Computed values

- polar dissociation of an isolated Si<sub>5</sub>H<sub>12</sub> molecule to Si(SiH<sub>3</sub>)<sub>3</sub>⁻ and SiH<sub>3</sub>⁺ by electron impact: r2SCAN-D4//ωB97X-D3(BJ) (remark: not checked against measurements) thermochemical reaction threshold ΔE(0 K) 8.87 eV
- Ni2Al3 (space group P-3m1), H migration by the interstitial mechanism, at the highest saddle for diffusion within the (001) plane, H next to 3 Ni and 2 Al: r²SCAN closest H-Ni contact 1.65 angstrom, closest H-Al contact 1.73 angstrom, distance between the H atom and the closest Al site of the perfect lattice 1.43 angstrom, site-to-site distance d for the H jump 1.07 angstrom
- V_O near the m-HfO<sub>2</sub>(001)/a-SiO<sub>2</sub> interface, 0.5 Å into the monoclinic HfO2 from interface 2, at a site bonded to 2 Hf + 1 Si: HSE (remark: one site in one model; shallow levels aren't counted; includes a wider rearrangement of the stack) stable charge state (E<sub>F</sub> at VBM of monoclinic HfO<sub>2</sub>) 2 e, stable q for E<sub>F</sub> = CBM of monoclinic HfO<sub>2</sub> -1 e
- the gas-phase dissociation SbBr3⁺ → SbBr2⁺ + Br: ωB97M-V//ωB97X-D3(BJ) (remark: not checked against measurements) energy of dissociation at 0 K 1.07 eV
- a-InGaZnO<sub>4</sub> model prepared by cooling at 3 K/ps, O atom (bonded to 1 In, 1 Ga and 2 Zn at 1.90 to 2.25 Å), defect-free, quenched sample 2: r2SCAN with semicore states (remark: such values missed their lab check; a learned potential made the glass) electric quadrupole coupling constant C_Q of the O-17 nucleus -2.45 MHz
- initially bare cubic TaN(100), after adsorbing 20.8 O per nm², 0.77 nm² cell: r2SCAN+rVV10 (remark: a rebuilt layer, which a real surface needn't reach; from a provisional projection; r2SCAN+rVV10's magnetism here may be an artefact; the slab may be too thin; the starting surface has a lower form) initial-state average ICOHP of the back bonds to N left unbroken, for surface Ta that gains 1 added O neighbors -3.91 eV, average Ta-N back-bond ICOHP after surface modification (unbroken bonds, surface Ta with 1 added O) -4.02 eV
- Si_2O≡Si• center near the interface in model 2 of HfO<sub>2</sub>/SiO<sub>2</sub> on Si(001), 0.6 Å into the Si from interface 1, the upper (001) face of Si against SiO2: HSE (remark: one site in one model; this method failed its lab check) (+1/0) charge transition level above the Si VBM 0.25 eV, depth of the (+1/0) transition level below the Si conduction band edge 0.88 eV, ε(+1/0) − E<sub>VBM</sub>, a-SiO<sub>2</sub> 4.21 eV, CTL (+1/0) depth below the a-SiO<sub>2</sub> CBM 3.26 eV, ε(+1/0) − E<sub>VBM</sub>, a-HfO<sub>2</sub> 3.57 eV, CTL (+1/0) depth below the a-HfO<sub>2</sub> CBM 1.98 eV
- a-InGaO (In:Ga = 2:1), O atom (of a hydroxyl; neighbours Ga at 1.95 Å (which has 5 O), Ga at 2.03 Å (6 O), In at 2.32 Å (5 O); H at 0.994 Å; 0.99 Å from the defect) at interstitial H (charge +1; as a hydroxyl; nearest metals Ga at 2.5 Å, Ga at 2.6 Å, Ga at 2.6 Å, In at 2.8 Å and In at 2.9 Å): HSE06 ΔSCF on r2SCAN geometries (remark: a learned potential made the glass; without the cell's charged background, about 0.2 eV higher per unit of positive charge) O 1s binding energy relative to the average for oxygen in the defect-free film 2.09 eV
- loss of one H atom from adsorbed CH<sub>2</sub>CH<sub>2</sub>CHC to the Ir(211) surface, leaving CHCH<sub>2</sub>CHC* and H*: optB88-vdW//rev-vdW-DF2 (remark: not checked against measurements) reaction energy for separately adsorbed reactants and products -0.25 eV
- cerium-doped HfO<sub>2</sub> in the polar Pca2_1 phase, Ce on 6.25% of cation sites, (111) film at +2% biaxial strain, one quasi-random Hf30Ce2O64 cell, uniform polarization reversal with the polar and spacer layers swapping roles: HSE06 on r2SCAN+rVV10 geometries (remark: not checked against measurements; may be too low, as this method's own top may lie elsewhere; another path to the same state is lower) energy barrier for polarization reversal 22.8 meV per formula unit
- the aqueous cleavage of the Si-O bond of Si(NHSiH3)(OSiH3)(OH)-OSiH3 (a cluster model of silicon oxynitride) by OH⁻, 3 further explicit waters, etchant at 1 mol/L, associative path: B3LYP-D4/C-PCM (remark: this method missed its lab check) Gibbs free energy rise ΔG (25 °C, between the two barrier-defining points of ωB97M-V) 63.7 kJ/mol
- cubic diamond (C), H<sub>i</sub> center, in its lowest form at each charge: HSEsol relaxation volume in charge state 0 4.8 Å3, slope of the defect formation energy versus biaxial strain in the (001) plane (tensile positive) for charge state 0 -252 meV/%, strain derivative of the defect formation energy for uniaxial stress along [110] (tensile strain positive), charge state 0, minimum over defect orientations -233 meV/%, strain derivative of the defect formation energy for uniaxial stress along [110] (tensile strain positive), charge state 0, maximum over defect orientations -17 meV/%
- amorphous In-Ga oxide (In:Ga = 3:1), In atom (neighbours O at 2.08, 2.08, 2.14, 2.18 and 2.29 Å; nearest metal In at 3.11 Å; 3.27 Å from the defect) at an O vacancy holding one H (charge 0; as H on metal; the missing O was bonded to 4 In; nearest metals In at 1.9 Å, In at 2.0 Å, In at 2.4 Å, In at 3.8 Å and In at 3.8 Å): r²SCAN (remark: a learned potential made the glass; it may ionize in a larger cell; this form is never the stable one in HSE06) s-projected atomic spin population (PAW sphere) 0.006 electrons, p contribution to the atom's net spin in its projector augmented-wave (PAW) sphere 0.004 electrons, net spin of d character in the atom's projector augmented-wave sphere 0.001 electrons
- Ge (space group Fd-3m, no. 227), slip by 1/2[1-10] on the (111) plane, in the shuffle set, with 10×10²⁰ free holes per cm³: LDA on r2SCAN geometries (remark: not checked against measurements) γ<sub>us</sub> (normal and lateral relaxation) 1197 mJ/m²
- 7.6×10²⁰ cm⁻³ Ge-doped SiC (polytype 3C, F-43m, C-site dopant fraction 1.56%), periodic array of neutral dopants, at the undoped r2SCAN lattice, no spin-orbit coupling: r²SCAN (remark: not checked against measurements) host-core-aligned shift of the conduction band minimum (CBM) with doping -0.014 eV, Bloch character retained by the conduction band edge 99 %, fraction of the conduction band edge state on germanium 1.3 %
- interstitial H in amorphous In2O3, 180-atom sample no. 3, Fermi level at the conduction band minimum, against ½H2: r²SCAN (remark: a learned potential made the glass; not checked against measurements) E<sub>form</sub> (q = +1, most stable site) -1.87 eV, formation energy of the charge -1 defect at its most stable site, with only hydrides counted in the -1 state 1.27 eV
- α-quartz SiO2 (space group P3221), C on Si's site next to Ga on Si's site, charge -1, C1 symmetry, local vibrational mode: the 2nd highest of 5, in a phonon gap: r²SCAN angle between the c axis and the displacement of the defect C atom 55 deg
- Al<sub>3</sub>Sc (space group Pm-3m, no. 221), I<sub>i</sub> center, most stable site, I takes a site of Al and pushes that atom out, I next to 10 Al and 4 Sc, host Al displaced off the lattice sites, I taken from I2 gas: r²SCAN (remark: not checked against measurements; the small cell strains the interstitial, raising its energy) solution energy E<sub>sol</sub> excluding zero-point energy 5.55 eV, zero-point-corrected energy of solution ΔE<sub>sol</sub> 5.56 eV
- a-GaZnO (Ga:Zn = 1:5), O atom (bonded to 4 Zn; 3.55 Å from the defect) at interstitial H (charge +1; as a hydroxyl; nearest metals Zn at 2.4 Å, Zn at 2.6 Å, Zn at 2.6 Å, Zn at 3.0 Å and Ga at 3.0 Å): HSE06 on r2SCAN geometries (remark: such values missed their lab check; a learned potential made the glass) electric quadrupole coupling constant C_Q of the O-17 nucleus 3.62 MHz
- bare Mo(110) versus hydroxylated monoclinic ZrO<sub>2</sub>(-111), with 4.5 bridging OH per nm², initial uptake of MoO2Cl2 after the inhibitor butylphosphonic acid (100 Pa; a layer with a one-molecule gap in each cell wherever it stays), precursor at 10 Pa: transition-state theory on rev-vdW-DF2//r2SCAN+rVV10 (no better than guessing on published processes) (remark: this method missed its lab check on sticking probabilities; first steps on ideal surfaces, not a film's selectivity; this approach missed its lab check on selectivity; uptake on ZrO2 is rough) log10 of the ratio of the uptake rate on Mo(110) to that on ZrO<sub>2</sub> at 250 °C -2.5
- a-InZnO (In:Zn = 1:1), O atom (bonded to 2 In and 2 Zn at 2.01 to 2.18 Å), defect-free, quenched sample 3: r²SCAN (remark: such values missed their lab check; a learned potential made the glass) electric quadrupole coupling constant C_Q of the O-17 nucleus 2.67 MHz, quadrupolar asymmetry parameter η<sub>Q</sub> 0.53
- elementary step Al(C<sub>2</sub>H<sub>5</sub>)<sub>2</sub>I* + * → Al(C<sub>2</sub>H<sub>5</sub>)<sub>2</sub>* + I* on θ-CuAl<sub>2</sub>(001) with Al termination: r2SCAN+rVV10//rev-vdW-DF2 (remark: this method puts whole depositions too far uphill) reaction energy for separately adsorbed reactants and products 0.02 eV
- a-InZnO (In:Zn = 1:3), O atom (neighbours Zn at 2.02 Å (which has 4 O), Zn at 2.04 Å (4 O), In at 2.13 Å (5 O), In at 2.57 Å (6 O), In at 2.62 Å (5 O); 1.77 Å from the defect) at an O vacancy (charge +2; the missing O was bonded to 3 In and 1 Zn; nearest metals In at 2.0 Å, In at 2.2 Å, In at 2.6 Å, Zn at 2.8 Å and Zn at 2.9 Å): r²SCAN (remark: such values missed their lab check; a learned potential made the glass; includes a lasting rearrangement of the glass) electric quadrupole coupling constant C_Q of the O-17 nucleus -3.65 MHz, quadrupolar asymmetry parameter η<sub>Q</sub> 0.64
- hydroxylated anatase TiO<sub>2</sub>(001) with 4.7 terminal OH/nm² after adsorption of 4.7 HCl/nm², 1.28 nm² cell: HSE06//r2SCAN+rVV10 vacuum-level shift ΔE<sub>vac</sub> from the unmodified surface, with the slab-interior potential as reference 0.54 eV